Calculated properties

Na₄MnNiCl₈ [#10]
functional: DFT-PBE
net spin moment: 0.50 Bohr magnetons per atom